Task: estimate the ωB97M-V//ωB97X-D3(BJ) result for the gas-phase dissociative ionization e⁻ + InH3(py) → InH2(py)⁺ + H + 2 e⁻ (py: pyridine) (remark: not checked against measurements).
Answer: 0 K thermochemical limit for the reaction 8.34 eV

Task: estimate the ωB97M-V//ωB97X-D3(BJ) result for the gas-phase ion-pair formation e⁻ + WF6(SMe2) → WF6⁻ + Me2S⁺ + e⁻ (remark: not checked against measurements).
Answer: 0 K thermochemical limit for the reaction 5.52 eV

Q: What does PBE0-D3(BJ)//ωB97X-D3(BJ) give for the gas-phase dissociative electron attachment e⁻ + AlH3(OH2) → AlH3⁻ + H2O (remark: not checked against measurements)?
A: The 0 K thermochemical limit for the reaction is 0.27 eV.

Q: What does CCSD(T)//ωB97X-D3(BJ) give for the gas-phase reaction e + SbH2Br → SbHBr + H⁺ + 2e (remark: not checked against measurements)?
A: The 0 K thermochemical limit for the reaction is 16.28 eV.

Task: estimate the CCSD(T)//ωB97X-D3(BJ) result for the gas-phase dissociative electron attachment e⁻ + SnOI2 → SnI2 + O⁻ (remark: not checked against measurements).
Answer: 0 K thermochemical limit for the reaction 1.28 eV

Task: estimate the CCSD(T)//ωB97X-D3(BJ) result for the gas-phase ion-pair formation e⁻ + MoMe(CO) → MoMe⁻ + CO⁺ + e⁻ (remark: not checked against measurements).
Answer: 0 K thermochemical limit for the reaction 14.29 eV

Task: estimate the PBE0-D3(BJ)//ωB97X-D3(BJ) result for the gas-phase dissociative ionization e⁻ + YOBr → YO⁺ + Br + 2 e⁻ (remark: not checked against measurements).
Answer: 0 K thermochemical limit for the reaction 10.20 eV

Q: What does ωB97M-V//ωB97X-D3(BJ) give for the gas-phase dissociative ionization e⁻ + Sn(tBu)(NMe2)2 → Sn(NMe2)2 + tBu⁺ + 2 e⁻ (remark: not checked against measurements)?
A: The 0 K thermochemical limit for the reaction is 7.20 eV.

Q: What does B2GP-PLYP-D3(BJ)//ωB97X-D3(BJ) give for dissociative ionization of gaseous SiH2(NCO) by electron impact to give SiH2 + NCO⁺ + 2 e⁻ (remark: not checked against measurements)?
A: The 0 K thermochemical limit for the reaction is 15.89 eV.

Q: What does r²SCAN-D4//ωB97X-D3(BJ) give for the gas-phase ion-pair formation e⁻ + c-C4H6F2 → C4H5F2⁺ (SMILES FC1(F)[CH]CC1) (rearranged) + H⁻ + e⁻ (parent molecule: 1,1-difluorocyclobutane) (remark: not checked against measurements)?
A: The 0 K thermochemical limit for the reaction is 10.44 eV.

Q: What does B2GP-PLYP-D3(BJ)//ωB97X-D3(BJ) give for the gas-phase dissociative electron attachment e⁻ + FeCp(SiH3)(CO) → FeCp(CO)⁻ + SiH3 (remark: not checked against measurements; spin-contaminated)?
A: The 0 K thermochemical limit for the reaction is 1.70 eV.

Task: estimate the B2GP-PLYP-D3(BJ)//ωB97X-D3(BJ) result for the gas-phase dissociative ionization e⁻ + GeH2(NHMe2) → GeH(NHMe2) + H⁺ + 2 e⁻ (remark: not checked against measurements).
Answer: 0 K thermochemical limit for the reaction 16.53 eV